InBr [Cmcm] / r²SCAN / compression modulus 16 GPa
NaMoN3 [Pm-3m] / LDA / average volume per atom 12.0 Å^3/atom